First-principles data

compound, system, functional, remark, result
"2H-MoS2:Br (P63/mmc, [Br] = 3.7×10²⁰ cm⁻³, 1% of S sites)", "bulk layered crystal, periodic array of neutral dopants, at the undoped r2SCAN+rVV10 lattice, a competing form, site symmetry 3m", r²SCAN+rVV10, not checked against measurements, energy relative to the preferred form with site symmetry m 0.04 eV; mean bond distance between the bromine atom and its first neighbours 2.634 angstrom; off-centre displacement of bromine 0.28 angstrom; magnetic moment per dopant atom 0.94 μB
"C-substituted AlN (P63mc, Al-site dopant fraction 6.25%, dopant concentration 3.0×10²¹ cm⁻³)", "periodic array of neutral dopants, at the undoped r2SCAN lattice, a competing form, site symmetry 3m", r2SCAN, not checked against measurements, energy relative to the preferred form with site symmetry m 1.05 eV; mean bond distance between the carbon atom and its first neighbours 1.721 angstrom; minimum nearest-neighbor bond length d_min of C 1.415 angstrom; longest bond length around C 2.640 angstrom; off-centre displacement of carbon 0.47 angstrom; magnetic moment per dopant atom 1 μB
"substitutionally W-doped MgZnO2 (Pmc21, 12.5% of Zn sites, 2.6×10²¹ cm⁻³)", "ordered alloy, periodic array of neutral dopants, at the undoped r2SCAN lattice, lowest competing form, site symmetry 1", r2SCAN, not checked against measurements, energy relative to the preferred form with site symmetry m 0.16 eV; mean bond distance between the tungsten atom and its first neighbours 2.012 angstrom; minimum nearest-neighbor bond length d_min of W 1.900 angstrom; longest bond length around W 2.229 angstrom; off-centre displacement of tungsten 0.33 angstrom; magnetic moment per dopant atom 2 μB
tetragonal SnO2 (P42/mnm) with 3.12% of the O atoms replaced by I (1.7×10²¹ cm⁻³), "periodic array of neutral dopants, at the undoped r2SCAN lattice, a competing form, site symmetry mm2", r2SCAN, not checked against measurements, energy relative to the preferred form with site symmetry m 0.20 eV; mean bond distance between the iodine atom and its first neighbours 2.539 angstrom; minimum nearest-neighbor bond length d_min of I 2.498 angstrom; longest bond length around I 2.560 angstrom; off-centre displacement of iodine 0.09 angstrom